- Hf2ScMn3Ge3 (Amm2): optB88-vdW (remark: doubtful: it includes the strain energy of another functional's geometry) E_mix (ref. ScMnGe and HfMnGe, both P6̄2m) -7.286 meV/atom